First-principles data

r2SCAN shifted to the HSE06 gap predicts that Mo2NdSbO9 [C2/c, no. 15] has a refractive index n_b at 589 nm of 2.05, a refractive index at 589 nm at 60° to the c axis of 2.06 and a n (λ = 589 nm, E at 26° to a) of 2.09.

r2SCAN+rVV10 gives Ba4As2O [I4mm, no. 107] an E_f of -1.81 eV/atom.

r2SCAN shifted to the HSE06 gap predicts that SnK4Sb2F14 [P-1, no. 2] has a direct absorption edge (α = 1 μm⁻¹) of 5.89 eV, a theoretical offset of the absorption onset above the band gap of 0.15 eV, a direct absorption edge (α = 10 μm⁻¹) of 6.19 eV, a coefficient of direct absorption for 589 nm light of 0.00 per μm and a theoretical maximum power conversion efficiency of a 0.5 μm thick solar cell from direct absorption of 0.0 %.

r²SCAN predicts that Y4GeN3 [P6_3/mmc, no. 194] has a rigidity modulus of 91.1 GPa, a Young's modulus of elasticity of 223 GPa, a ν of 0.22, a mass density of 5.78 g/cm^3, a K of 133 GPa and a universal elastic anisotropy index of 0.00.